{"compound": "Y4PdPtAl2", "space_group": "Pmm2", "system": "1 + 1 superlattice", "method": "DFT-r2SCAN", "N(E) within ~0.4 eV of E_F [states/eV per atom]": 0.846}